First-principles data

1. MgPtNiAl(110) surface (space group F-43m), 4.3 Å film: r2SCAN meta-GGA average nearest-neighbour interatomic distance 2.535 Å, geometric slab thickness excluding atomic radii 2.913 Å, shortest interatomic distance 2.499 Å
2. Ga5PAs2Sb2 (space group I-4m2), (100) surface, 6.2 Å film: HSE06 hybrid DFT average nearest-neighbour interatomic distance 2.473 Å, geometric slab thickness excluding atomic radii 4.840 Å, shortest interatomic distance 2.357 Å
3. TiZr8 (space group P6/mmm): LDA+SOC N(E) within ~0.4 eV of EF 1.165 states/eV per atom
4. La2Pd2Ge, thin film exposing the (100) face, about 11 Å thick (on the ordered crystal's own axes): HSE06 hybrid DFT (remark: doubtful) work function 2.59 eV
5. MgLa2Ni4Ge3 (space group P-4m2), neutral interstitial Ge (Ge_i), 30-atom cell, from the pure elements: HSE06 hybrid DFT (remark: doubtful: it includes the strain energy of another functional's geometry) formation energy 0.84 eV
6. FeCo2B (space group Pna2_1): PET-OMat-S (machine-learned potential) polycrystalline shear wave velocity 3.366 km/s, θD from the mean sound velocity 529.1 K
7. ZrGe3, (001) film, about 10 Å thick, with Sc for the outermost Zr: HSE06 hybrid DFT computed Eg 0.00 eV
8. Ir3Ni (space group Pmmm), neutral Ni on the Ir site (Ni_Ir) (next to 10 Ir and 2 Ni), 32-atom cell: DFT-LDA N(E) within ~0.4 eV of EF 1.250 states/eV per atom